| formula | system | method | remark | result |
|---|---|---|---|---|
| α-cristobalite SiO₂(101) surface with 4.9 OCH₃ groups per nm² | surface Si atom (bonded to 4 O; 3.3 Å below the surface's top heavy atom; one of 4 alike) | PBEsol ΔSCF on r²SCAN+rVV10 geometries | its lab check passed, but had no case like this | vacuum-referenced Si 2p3/2 core-level binding energy calibrated against one experimental peak 107.40 eV |
| 2×1-reconstructed Si(100) slab with both atoms of every dimer singly Cl-terminated | surface Si atom (bonded to Cl and 2 Si, and to O of the adsorbate; 1.9 Å below the adsorbate-free surface's top heavy atom) beside reacted SO2 (inserted into a surface Si-Si bond), 0.85 nm⁻² coverage | PBEsol ΔSCF on r²SCAN+rVV10 geometries | its lab check passed, but had no case like this; other products may be lower | Si 2p3/2 BE (vs. E_vac of the adsorbate-free surface, one-point calibration to experiment) 106.48 eV; Si 2p3/2 binding energy shift relative to the substrate peak 1.47 eV |